First-principles data

[scalar-relativistic r2SCAN] potassium–tin neutral-atom pair in isolation, zero of energy at infinitely separated atoms, lowest electronic state obtained (remark: not checked against measurements): interaction energy ΔE_int at 2 Å = 4.229 eV, interaction energy ΔE_int at 2.2 Å = 1.849 eV, interaction energy ΔE_int at 2.4 Å = 0.229 eV, interaction energy ΔE_int at 2.6 Å = -0.719 eV, interaction energy ΔE_int at 2.8 Å = -1.236 eV
[scalar-relativistic PBE0] rhodium–palladium neutral-atom pair in isolation, zero of energy at infinitely separated atoms, lowest electronic state obtained (remark: not checked against measurements): interaction energy ΔE_int at 0.35 Å = 8236.2 eV, interaction energy ΔE_int at 0.4 Å = 5638.7 eV, interaction energy ΔE_int at 0.45 Å = 4018.1 eV, interaction energy ΔE_int at 0.5 Å = 2961.7 eV, interaction energy ΔE_int at 0.6 Å = 1689.3 eV, interaction energy ΔE_int at 0.7 Å = 974.0 eV
[scalar-relativistic Hartree-Fock] aluminum–chromium neutral-atom pair in isolation, zero of energy at infinitely separated atoms, lowest electronic state obtained (remark: not checked against measurements): interaction energy ΔE_int at 1.6 Å = 7.509 eV, interaction energy ΔE_int at 1.8 Å = 3.914 eV, interaction energy ΔE_int at 2 Å = 1.853 eV, interaction energy ΔE_int at 2.2 Å = 0.724 eV, interaction energy ΔE_int at 2.4 Å = 0.163 eV
[scalar-relativistic LDA] helium–nickel neutral-atom pair in isolation, zero of energy at infinitely separated atoms, lowest electronic state obtained (remark: not checked against measurements): interaction energy ΔE_int at 2 Å = 0.021 eV, interaction energy ΔE_int at 2.2 Å = 0.000 eV, interaction energy ΔE_int at 2.4 Å = -0.013 eV, interaction energy ΔE_int at 2.6 Å = -0.021 eV, interaction energy ΔE_int at 2.8 Å = -0.025 eV
[scalar-relativistic Hartree-Fock] nitrogen–chlorine neutral-atom pair in isolation, zero of energy at infinitely separated atoms, lowest electronic state obtained (remark: not checked against measurements): interaction energy ΔE_int at 0.1 Å = 8956.0 eV, interaction energy ΔE_int at 0.125 Å = 6300.6 eV, interaction energy ΔE_int at 0.15 Å = 4669.2 eV, interaction energy ΔE_int at 0.2 Å = 2812.8 eV, interaction energy ΔE_int at 0.25 Å = 1800.3 eV, interaction energy ΔE_int at 0.3 Å = 1197.1 eV
[scalar-relativistic CCSD(T)] lithium–yttrium neutral-atom pair in isolation, zero of energy at infinitely separated atoms, lowest electronic state obtained (remark: not checked against measurements; less sure, as one determinant describes the pair poorly): interaction energy ΔE_int at 1.3 Å = 10.26 eV, interaction energy ΔE_int at 1.4 Å = 7.083 eV, interaction energy ΔE_int at 1.5 Å = 4.982 eV, interaction energy ΔE_int at 1.6 Å = 3.571 eV
[scalar-relativistic r2SCAN] cobalt–tungsten neutral-atom pair in isolation, zero of energy at infinitely separated atoms, lowest electronic state obtained (remark: not checked against measurements; r2SCAN's free Co atom has a configuration that isn't the lowest in CCSD(T); lacks spin-orbit coupling, which matters here): interaction energy ΔE_int at 1 Å = 128.5 eV, interaction energy ΔE_int at 1.1 Å = 74.87 eV, interaction energy ΔE_int at 1.2 Å = 42.79 eV, interaction energy ΔE_int at 1.3 Å = 23.63 eV, interaction energy ΔE_int at 1.4 Å = 12.35 eV, interaction energy ΔE_int at 1.5 Å = 5.826 eV
[scalar-relativistic ωB97M-V] calcium–indium neutral-atom pair in isolation, zero of energy at infinitely separated atoms, lowest electronic state obtained (remark: not checked against measurements): interaction energy ΔE_int at 2 Å = 4.755 eV, interaction energy ΔE_int at 2.2 Å = 2.429 eV, interaction energy ΔE_int at 2.4 Å = 1.210 eV, interaction energy ΔE_int at 2.6 Å = 0.504 eV, interaction energy ΔE_int at 2.8 Å = -0.004 eV
[scalar-relativistic ωB97M-V] sodium–iodine neutral-atom pair in isolation, zero of energy at infinitely separated atoms, lowest electronic state obtained (remark: not checked against measurements): interaction energy ΔE_int at 1.8 Å = 3.162 eV, interaction energy ΔE_int at 2 Å = -0.316 eV, interaction energy ΔE_int at 2.2 Å = -2.115 eV
[scalar-relativistic MP2] an isolated pair of neutral Si and I atoms, lowest electronic state found, relative to the separate atoms (remark: not checked against measurements): interaction energy ΔE_int at 0.45 Å = 1859.2 eV, interaction energy ΔE_int at 0.5 Å = 1388.1 eV, interaction energy ΔE_int at 0.6 Å = 830.1 eV, interaction energy ΔE_int at 0.7 Å = 506.7 eV, interaction energy ΔE_int at 0.8 Å = 312.8 eV, interaction energy ΔE_int at 0.9 Å = 200.5 eV
[scalar-relativistic LDA] potassium–krypton neutral-atom pair in isolation, zero of energy at infinitely separated atoms, lowest electronic state obtained (remark: not checked against measurements): interaction energy ΔE_int at 1.2 Å = 66.12 eV, interaction energy ΔE_int at 1.3 Å = 47.70 eV, interaction energy ΔE_int at 1.4 Å = 34.96 eV, interaction energy ΔE_int at 1.5 Å = 25.44 eV, interaction energy ΔE_int at 1.6 Å = 18.48 eV, interaction energy ΔE_int at 1.8 Å = 9.597 eV
[scalar-relativistic CCSD(T)] phosphorus–thallium neutral-atom pair in isolation, zero of energy at infinitely separated atoms, lowest electronic state obtained (remark: not checked against measurements; lacks spin-orbit coupling, which matters here): interaction energy ΔE_int at 1.6 Å = 9.754 eV, interaction energy ΔE_int at 1.8 Å = 3.174 eV, interaction energy ΔE_int at 2 Å = 0.498 eV, interaction energy ΔE_int at 2.2 Å = -0.778 eV, interaction energy ΔE_int at 2.4 Å = -1.260 eV
[scalar-relativistic ωB97M-V] magnesium–tungsten neutral-atom pair in isolation, zero of energy at infinitely separated atoms, lowest electronic state obtained (remark: not checked against measurements; lacks spin-orbit coupling, which matters here): interaction energy ΔE_int at 2.6 Å = -0.478 eV
[scalar-relativistic PBE0] beryllium–sodium neutral-atom pair in isolation, zero of energy at infinitely separated atoms, lowest electronic state obtained (remark: not checked against measurements): interaction energy ΔE_int at 2 Å = 0.935 eV, interaction energy ΔE_int at 2.2 Å = 0.258 eV, interaction energy ΔE_int at 2.4 Å = -0.115 eV, interaction energy ΔE_int at 2.6 Å = -0.296 eV
[scalar-relativistic CCSD(T)] an isolated pair of neutral He and Be atoms, lowest electronic state found, relative to the separate atoms (remark: not checked against measurements): interaction energy ΔE_int at 0.25 Å = 181.8 eV, interaction energy ΔE_int at 0.3 Å = 132.1 eV, interaction energy ΔE_int at 0.35 Å = 97.93 eV, interaction energy ΔE_int at 0.4 Å = 73.46 eV, interaction energy ΔE_int at 0.45 Å = 55.52 eV, interaction energy ΔE_int at 0.5 Å = 42.23 eV
[scalar-relativistic r2SCAN] calcium–zirconium neutral-atom pair in isolation, zero of energy at infinitely separated atoms, lowest electronic state obtained (remark: not checked against measurements; r2SCAN's free Zr atom has a configuration that isn't the lowest in CCSD(T)): interaction energy ΔE_int at 1 Å = 130.2 eV, interaction energy ΔE_int at 1.1 Å = 86.04 eV, interaction energy ΔE_int at 1.2 Å = 56.91 eV, interaction energy ΔE_int at 1.3 Å = 38.00 eV, interaction energy ΔE_int at 1.4 Å = 25.35 eV, interaction energy ΔE_int at 1.5 Å = 16.77 eV
[scalar-relativistic Hartree-Fock] an isolated pair of neutral Mg and Zr atoms, lowest electronic state found, relative to the separate atoms (remark: not checked against measurements): interaction energy ΔE_int at 1.8 Å = 6.736 eV, interaction energy ΔE_int at 2 Å = 3.664 eV, interaction energy ΔE_int at 2.2 Å = 2.009 eV, interaction energy ΔE_int at 2.4 Å = 1.009 eV, interaction energy ΔE_int at 2.6 Å = 0.429 eV
[scalar-relativistic ωB97M-V] bromine–molybdenum neutral-atom pair in isolation, zero of energy at infinitely separated atoms, lowest electronic state obtained (remark: not checked against measurements): interaction energy ΔE_int at 2.2 Å = -2.874 eV
[scalar-relativistic PBE0] cobalt–yttrium neutral-atom pair in isolation, zero of energy at infinitely separated atoms, lowest electronic state obtained (remark: not checked against measurements): interaction energy ΔE_int at 0.6 Å = 949.7 eV, interaction energy ΔE_int at 0.7 Å = 530.6 eV, interaction energy ΔE_int at 0.8 Å = 292.9 eV, interaction energy ΔE_int at 0.9 Å = 167.0 eV, interaction energy ΔE_int at 1 Å = 97.62 eV, interaction energy ΔE_int at 1.1 Å = 57.47 eV
[scalar-relativistic MP2] an isolated pair of neutral Ne and Sc atoms, lowest electronic state found, relative to the separate atoms (remark: not checked against measurements): interaction energy ΔE_int at 2.6 Å = 0.258 eV, interaction energy ΔE_int at 2.8 Å = 0.177 eV, interaction energy ΔE_int at 3 Å = 0.118 eV, interaction energy ΔE_int at 3.25 Å = 0.067 eV
[scalar-relativistic MP2] selenium–antimony neutral-atom pair in isolation, zero of energy at infinitely separated atoms, lowest electronic state obtained (remark: not checked against measurements; less sure, as one determinant describes the pair poorly): interaction energy ΔE_int at 0.4 Å = 4952.2 eV
[scalar-relativistic r2SCAN] copper–tantalum neutral-atom pair in isolation, zero of energy at infinitely separated atoms, lowest electronic state obtained (remark: not checked against measurements; lacks spin-orbit coupling, which matters here): interaction energy ΔE_int at 1.6 Å = 6.448 eV, interaction energy ΔE_int at 1.8 Å = 1.055 eV, interaction energy ΔE_int at 2 Å = -1.206 eV, interaction energy ΔE_int at 2.2 Å = -2.057 eV
[scalar-relativistic r2SCAN] chromium–selenium neutral-atom pair in isolation, zero of energy at infinitely separated atoms, lowest electronic state obtained (remark: not checked against measurements): interaction energy ΔE_int at 0.6 Å = 746.0 eV, interaction energy ΔE_int at 0.7 Å = 453.0 eV, interaction energy ΔE_int at 0.8 Å = 281.5 eV, interaction energy ΔE_int at 0.9 Å = 175.2 eV, interaction energy ΔE_int at 1 Å = 109.6 eV, interaction energy ΔE_int at 1.1 Å = 69.06 eV
[scalar-relativistic ωB97M-V] magnesium–antimony neutral-atom pair in isolation, zero of energy at infinitely separated atoms, lowest electronic state obtained (remark: not checked against measurements): interaction energy ΔE_int at 0.2 Å = 10863.0 eV, interaction energy ΔE_int at 0.25 Å = 6693.4 eV, interaction energy ΔE_int at 0.3 Å = 4446.9 eV, interaction energy ΔE_int at 0.35 Å = 3103.5 eV, interaction energy ΔE_int at 0.45 Å = 1586.4 eV, interaction energy ΔE_int at 0.5 Å = 1169.5 eV
[scalar-relativistic LDA] chlorine–zirconium neutral-atom pair in isolation, zero of energy at infinitely separated atoms, lowest electronic state obtained (remark: not checked against measurements): interaction energy ΔE_int at 1.2 Å = 49.26 eV, interaction energy ΔE_int at 1.3 Å = 31.13 eV, interaction energy ΔE_int at 1.4 Å = 18.47 eV, interaction energy ΔE_int at 1.5 Å = 9.943 eV, interaction energy ΔE_int at 1.6 Å = 4.150 eV, interaction energy ΔE_int at 1.8 Å = -2.334 eV
[scalar-relativistic Hartree-Fock] chlorine–mercury neutral-atom pair in isolation, zero of energy at infinitely separated atoms, lowest electronic state obtained (remark: not checked against measurements): interaction energy ΔE_int at 2.2 Å = -0.412 eV
[scalar-relativistic LDA] boron–platinum neutral-atom pair in isolation, zero of energy at infinitely separated atoms, lowest electronic state obtained (remark: not checked against measurements; lacks spin-orbit coupling, which matters here): interaction energy ΔE_int at 1.4 Å = -3.478 eV, interaction energy ΔE_int at 1.5 Å = -5.645 eV
[scalar-relativistic ωB97M-V] beryllium–arsenic neutral-atom pair in isolation, zero of energy at infinitely separated atoms, lowest electronic state obtained (remark: not checked against measurements): interaction energy ΔE_int at 0.8 Å = 65.22 eV, interaction energy ΔE_int at 0.9 Å = 42.82 eV, interaction energy ΔE_int at 1 Å = 28.80 eV, interaction energy ΔE_int at 1.1 Å = 19.39 eV, interaction energy ΔE_int at 1.2 Å = 12.80 eV, interaction energy ΔE_int at 1.3 Å = 8.217 eV
[scalar-relativistic LDA] beryllium–tantalum neutral-atom pair in isolation, zero of energy at infinitely separated atoms, lowest electronic state obtained (remark: not checked against measurements; lacks spin-orbit coupling, which matters here): interaction energy ΔE_int at 1.3 Å = 8.266 eV, interaction energy ΔE_int at 1.4 Å = 5.013 eV, interaction energy ΔE_int at 1.5 Å = 2.847 eV, interaction energy ΔE_int at 1.6 Å = 1.383 eV, interaction energy ΔE_int at 1.8 Å = -0.193 eV, interaction energy ΔE_int at 2 Å = -1.322 eV
[scalar-relativistic r2SCAN] an isolated pair of neutral C and Hg atoms, lowest electronic state found, relative to the separate atoms (remark: not checked against measurements): interaction energy ΔE_int at 0.2 Å = 7572.3 eV, interaction energy ΔE_int at 0.25 Å = 4687.2 eV, interaction energy ΔE_int at 0.3 Å = 3073.5 eV, interaction energy ΔE_int at 0.35 Å = 2077.6 eV, interaction energy ΔE_int at 0.4 Å = 1450.4 eV, interaction energy ΔE_int at 0.45 Å = 1045.3 eV
[scalar-relativistic LDA] sodium–barium neutral-atom pair in isolation, zero of energy at infinitely separated atoms, lowest electronic state obtained (remark: not checked against measurements): interaction energy ΔE_int at 3 Å = -0.050 eV, interaction energy ΔE_int at 3.25 Å = -0.322 eV, interaction energy ΔE_int at 3.5 Å = -0.451 eV
[scalar-relativistic LDA] an isolated pair of neutral K and Ga atoms, lowest electronic state found, relative to the separate atoms (remark: not checked against measurements): interaction energy ΔE_int at 0.2 Å = 10922.9 eV, interaction energy ΔE_int at 0.25 Å = 6678.4 eV, interaction energy ΔE_int at 0.3 Å = 4303.0 eV, interaction energy ΔE_int at 0.35 Å = 2921.3 eV, interaction energy ΔE_int at 0.4 Å = 2078.8 eV, interaction energy ΔE_int at 0.45 Å = 1528.0 eV